Simulation summary

The reaction OH* + tBuOH → OtBu* + H2O (surface group's replacement) on α-cristobalite SiO2(101) with a single-silanol density of 4.9 nm⁻² (1.63 nm² surface cell) was studied in transition-state theory on HSE06-D3(BJ)//r2SCAN+rVV10 with a ωB97M-V cluster correction (remark: not checked against measurements), where its log10(kf/s⁻¹) at 100 °C starting from the adsorbed pre-reaction complex equals -7.6, its log10(kf/s⁻¹) at 200 °C starting from the adsorbed pre-reaction complex equals -3.3, its log10(kf/s⁻¹) at 300 °C starting from the adsorbed pre-reaction complex equals -0.5 and its log10(kf/s⁻¹) at 400 °C starting from the adsorbed pre-reaction complex equals 1.4.

Within transition-state theory on r2SCAN+rVV10, the etch step *Ga + *AsH + HF(g) + NH3(g) → *Ga-F + *AsH-H + NH3(g) (HF splitting its H-F bond over Ga and AsH, with NH3 as the proton's relay) on GaAs(110) with one OH on each top Ga and one H on each top As (surface unit cell of 1.35 nm²) (remark: not checked against measurements; the products lie above the transition state; the surface is metastable, as it has a lower form) is found to have a lg(k/s⁻¹) at 25 °C, reactant state an intermediate of -17.5, a lg(k/s⁻¹) at 250 °C, reactant state an intermediate of -3.5 and a lg(k/s⁻¹) at 600 °C, reactant state an intermediate of 4.0.

Within transition-state theory on r2SCAN+rVV10, the ligand transfer F* + GaCl3 → Cl* + GaFCl2, which hands Cl to a top Hf atom (originally bonded to 5 F and 1 O) on am-HfO2 with 6.7 F per nm² of surface (surface unit cell of 1.19 nm²) (remark: this method missed its lab check on barriers; a higher saddle may lie on the way; a lower path may exist; one patch of a glass that a learned potential made; the barrier may be largely the molecule's release from another site; the products lie above the transition state; the surface is metastable, as it has a lower form) is found to have a log10 of the rate coefficient in s⁻¹ for crossing the activation barrier from the adsorbed state, 150 °C of 4.1, a log10 of the rate coefficient in s⁻¹ for crossing the activation barrier from the adsorbed state, 250 °C of 5.6 and a log10 of the rate coefficient in s⁻¹ for crossing the activation barrier from the adsorbed state, 350 °C of 6.6.

Within transition-state theory on rev-vdW-DF2//r2SCAN+rVV10, the reaction P(SiH3)3(g) → P(SiH3)2* + SiH3* (dissociative adsorption; P(SiH3)2 goes to the Si adatom and SiH3 to the Si rest atom) at an adatom and the nearest rest atom (bare Si and bare Si) on clean Si(111)-(2×2) adatom reconstruction (surface cell area 1.54 nm²) (remark: r2SCAN+rVV10 missed its lab check on barriers; a spin crossing wasn't calculated; the surface has already gained unpaired spins) is found to have a lg(k/s⁻¹), adsorbed state → TS, at 400 °C of 10.9, a lg(k/s⁻¹), adsorbed state → TS, at 600 °C of 11.1, a lg(k/s⁻¹), adsorbed state → TS, at 800 °C of 11.3 and a lg(k/s⁻¹), adsorbed state → TS, at 1000 °C of 11.4.

Within transition-state theory on r2SCAN+rVV10, the ligand transfer F* + BCl3 → Cl* + BFCl2, which hands Cl to a top La atom (originally bonded to 9 F; already with 1 Cl in place of as many F) on LaF3(0001) (surface unit cell of 1.33 nm²) (remark: this method missed its lab check on barriers; a lower path may exist; other bonds change too) is found to have a log10 of the rate coefficient in s⁻¹ for crossing the activation barrier from the adsorbed state, 150 °C of 6.4, a log10 of the rate coefficient in s⁻¹ for crossing the activation barrier from the adsorbed state, 250 °C of 7.7 and a log10 of the rate coefficient in s⁻¹ for crossing the activation barrier from the adsorbed state, 350 °C of 8.5.

Within transition-state theory on HSE06-D3(BJ)//r2SCAN+rVV10 with a ωB97M-V cluster correction, the reaction Ga(C2H5)3(g) → Ga(C2H5)2* + C2H5* (dissociative adsorption) at the two atoms of one dimer (bare Ge and bare Ge) on otherwise hydrogen-terminated Ge(001) 2x1 surface (surface cell area 2.56 nm²) (remark: r2SCAN+rVV10 missed its lab check on barriers) is found to have a lg(k/s⁻¹), adsorbed state → TS, at 300 °C of 5.9, a lg(k/s⁻¹), adsorbed state → TS, at 400 °C of 6.9 and a lg(k/s⁻¹), adsorbed state → TS, at 500 °C of 7.6.

The ligand transfer O* + MoF6 → O-MoF5* + F*, which hands F to a top Y atom (originally bonded to 5 O) on bare bixbyite Y2O3(111) surface (surface unit cell of 1.94 nm²) was studied in transition-state theory on rev-vdW-DF2//r2SCAN+rVV10 (remark: not checked against measurements; a higher saddle may lie on the way; the barrier may be largely the molecule's release from another site), where its log10 of the rate coefficient in s⁻¹ for crossing the activation barrier from the adsorbed state, 150 °C equals 5.0, its log10 of the rate coefficient in s⁻¹ for crossing the activation barrier from the adsorbed state, 250 °C equals 6.6 and its log10 of the rate coefficient in s⁻¹ for crossing the activation barrier from the adsorbed state, 350 °C equals 7.6.

The reaction Ti(NMe2)4 → Ti(NMe2)3* + NMe2* (dissociative adsorption) on adsorbate-free AlN(10-10) (surface cell area 0.93 nm²) was studied in transition-state theory on RPBE//r2SCAN+rVV10 (remark: r2SCAN+rVV10 missed its lab check on barriers; a lower path may exist; crowded by its periodic images), where its lg(k/s⁻¹), adsorbed state → TS, at 100 °C equals -2.8, its lg(k/s⁻¹), adsorbed state → TS, at 200 °C equals 0.5, its lg(k/s⁻¹), adsorbed state → TS, at 300 °C equals 2.6 and its lg(k/s⁻¹), adsorbed state → TS, at 400 °C equals 4.1.

The reaction F* + H* → HF(g) (recombinative desorption) at an adatom and the nearest rest atom (Si-F and Ge-H) on otherwise clean silicon(111)-2×2 with adatoms (surface cell area 1.54 nm²) was studied in transition-state theory on r2SCAN+rVV10 (remark: this method missed its lab check on barriers), where its log10 of k in 1/s for the activated step at a temperature of 400 °C equals -5.0, its log10 of k in 1/s for the activated step at a temperature of 600 °C equals -0.8, its log10 of k in 1/s for the activated step at a temperature of 800 °C equals 1.9 and its log10 of k in 1/s for the activated step at a temperature of 1000 °C equals 3.7.

Within transition-state theory on HSE06-D3(BJ)//r2SCAN+rVV10, the reaction N-H* + AlBr3 → N-AlBr2* + HBr (first ligand exchange) on β-Si3N4(0001) with NH2 at 6.0 × 10¹⁴ cm⁻² and NH at 6.0 × 10¹⁴ cm⁻² (1.50 nm² surface cell) (remark: r2SCAN+rVV10 missed its lab check on barriers; a higher saddle may lie on the way; the products lie above the transition state; the saddle may be that of another motion) is found to have a log10(kf/s⁻¹) at 100 °C starting from the adsorbed pre-reaction complex of -4.6, a log10(kf/s⁻¹) at 200 °C starting from the adsorbed pre-reaction complex of -0.8, a log10(kf/s⁻¹) at 300 °C starting from the adsorbed pre-reaction complex of 1.8 and a log10(kf/s⁻¹) at 400 °C starting from the adsorbed pre-reaction complex of 3.6.

The reaction B(C2H5)3(g) + H* → B(C2H5)2* + C2H6(g) (exchange with a surface group; the molecule's C atom bonds to the surface group's H atom, and the rest of the molecule stays on the surface) at a surface N adatom on 2×2-reconstructed InN(0001) surface with N adatoms and H coverage (surface cell area 1.30 nm²) was studied in transition-state theory on r2SCAN+rVV10 (remark: not checked against measurements), where its lg(k/s⁻¹), adsorbed state → TS, at 400 °C equals -0.1, its lg(k/s⁻¹), adsorbed state → TS, at 550 °C equals 2.4 and its lg(k/s⁻¹), adsorbed state → TS, at 700 °C equals 4.1.

The reaction O-H* + O-Zr(NEtMe)3* → (O)2Zr(NEtMe)2* + HNEtMe (later ligand exchange; following O-H* + Zr(NEtMe)4 → O-Zr(NEtMe)3* + HNEtMe; the grafted Zr is bonded to one O and one OH of the surface) on hydroxyl-covered (0001) face of hexagonal La2O3 with an areal density of 10.0 OH nm⁻² (surface cell area 1.20 nm²) was studied in transition-state theory on RPBE//r2SCAN+rVV10 (remark: r2SCAN+rVV10 missed its lab check on barriers), where its log10 of k in 1/s for the activated step at a temperature of 100 °C equals 7.8, its log10 of k in 1/s for the activated step at a temperature of 200 °C equals 8.8, its log10 of k in 1/s for the activated step at a temperature of 300 °C equals 9.5 and its log10 of k in 1/s for the activated step at a temperature of 400 °C equals 10.0.